Calculated properties

When the Σ3 (22-1)/(001)[1-10] asymmetric tilt grain boundary in fcc Ag is calculated with r²SCAN, the minimum Ag-Ag internuclear distance is 2.78 Å.